Calculated properties

cubic IrInP (space group F-43m, cubic)
functional: TPSS
heat of formation: 0.09 eV/atom